Formula, Space group, Theory, Volume [Å³/atom]
RbBe₃CoF₉, P6̄c2, PBE+U, 14.0
TlGa₃AlP₅, R3m, GFN1-xTB (tight binding), 23.9
Co5Pd, P-3m1, PBEsol, 11.2
Li₂GeMoS₆, R3̄, PBEsol, 17.2